First-principles data

Within SevenNet-l3i5 (machine-learned potential), a Zn atom occupying a B lattice site (next to 3 As and 1 Sb) in GaB2AsSb2 (space group P3m1) (site fraction 1/8) is found to have a substitution energy of -0.51 eV.
The (100) facet of NiPdGe (space group P4/nmm) (t_film = 3.6 Å) was studied in DFT (PBE), where its work function equals 4.73 eV.
Within DFT (PBE), the (101) facet of gamma-AlTi (t_film = 13.9 Å) is found to have a density of states within about 0.2 eV of the Fermi level of 1.114 states/eV per atom.
Within DFT (PBE), a (110) film of Si2N2O (about 9 Å thick, with Sb for the outermost N) is found to have an ionization potential of 4.93 eV.